DFT results

With GGA-PBEsol, we obtain for a (010) film of TiSi (about 8 Å thick, with W for the outermost Ti) a density of states within about 0.2 eV of the Fermi energy of 0.688 states/eV per atom.
With GGA-PBE, we obtain for a neutral vacancy on the N sublattice (next to 3 In and 3 Sc) in ordered Sc0.75In0.25N (R-3m) (32-atom cell, from the pure elements) (remark: doubtful: it includes the strain energy of another functional's geometry) an E_f of 2.2 eV.
With optB88-vdW, we obtain for NbMoS2Se2 (P-6m2) (remark: doubtful) a density of states within about 0.4 eV of the Fermi energy of 0.427 states/eV per atom.
With LDA, we obtain for a (110)-oriented surface of MgPb (P4/mmm) (15.7 Å film) an E_vac − EF of 4.1 eV.
With GGA-PBE, we obtain for the (0001) surface of rhombohedral Sb (R-3m) (3.7 Å film) a specific surface energy of 0.1 J/m2.
Calculations on Ta2O5 (Cmmm) with HSE06@PBE yield a computed E_gap of 3.9 eV. When Ta2O5 (phase not stated) is measured, the band gap is 3.9 eV.
Calculations on ordered Hf0.5Zr0.5 (P-6m2) with GGA-PBE yield a cell length a of 3.217 Å and a unit-cell parameter c of 5.127 Å.
With PW91, we obtain for neutral antisite Be on the Si sublattice in Be4NiSi (F-43m) (24-atom cell) (remark: doubtful: the average over energy may be far from the value at the Fermi level itself, and can even change the other way) a density of states within about 0.4 eV of the Fermi energy of 0.223 states/eV per atom.
With HSE06, we obtain for Sb substituting for W in ordered W0.5Mo0.5Se2 (P-6m2) (1 in 4) (remark: doubtful: the step to a band edge, which was taken from another method's bands, may not hold here) a computed gap between the highest occupied and lowest unoccupied levels of 0.000 eV.
With GGA-PBEsol, we obtain for a neutral native Al interstitial in CsAlO2 (Fd-3m) (32-atom cell) a computed max. energy gap near EF of 1.679 eV and a computed gap between the highest occupied and lowest unoccupied levels of 0.581 eV.
With r²SCAN, we obtain for a (001)-oriented surface of Ni3Cd2Sn2 (C2/m) (14.7 Å film) (remark: doubtful: it includes the strain energy of another functional's geometry) a specific surface energy of 1.0 J/m2.
With GGA-PBEsol, we obtain for an atomically thin sheet of PbSe an E_vac − E_VBM of 4.4 eV.
Calculations on a (110)-oriented surface of CoPd2Ni (Pmm2) (10.6 Å film) with RPBE (remark: doubtful: it includes the strain energy of another functional's geometry) yield a specific surface energy of 1.2 J/m2.
Calculations on MgZn5O6 (P31m) with MACE-MPA-0 (machine-learned potential) yield a Hill shear modulus of 40.59 GPa, a polycrystalline Young's modulus (Hill) of 110.2 GPa, an elastic constant C11 of 189.1 GPa, an elastic constant C12 of 109.3 GPa, an elastic constant C13 of 92.89 GPa and an elastic constant C33 of 194.9 GPa.
Calculations on ZnSiCS (R3m) with PBE+D3(BJ) yield a density of states within about 0.4 eV of the Fermi energy of 0.220 states/eV per atom.
Calculations on ordered ZnGeAs1.5P0.5 (C2) with r²SCAN yield a volume per atom of 22 Å3/atom.
Calculations on NaBaGa3P4 (P-43m) with GGA-PBEsol (remark: doubtful) yield a density of states within about 0.4 eV of the Fermi energy of 0.167 states/eV per atom.
Calculations on a (110)-oriented surface of B1 CsI (8.1 Å film) with PBE+D3(BJ) yield an electron affinity of 1.7 eV. Experiment gives CsI (Pm-3m) an electron affinity of 0.1 eV.
With GGA-PBEsol, we obtain for Cd substituting for Al in Ga2AlN2As (P3m1) (1 in 4) a substitutional energy of 1.8 eV.
Calculations on the (110) surface of 3C-SiC (F-43m) (10.8 Å film, hydrogen-capped) with PBE+D3(BJ) yield an electron affinity of 3.3 eV.
Calculations on Sr2ScNbO6 (P4/mmm) with GGA-PBE yield a computed E_gap of 0.8 eV.
Calculations on NbSnSe2Te2 (P2/m) with PBE+D3(BJ) yield an E_f of -0.4 eV/atom.
With HSE06, we obtain for an atomically thin sheet of Si5C3 a computed E_gap of 2.0 eV.
Calculations on NaSc2AuO4 (P-1) with GGA-PBE yield a volume per atom of 14 Å3/atom.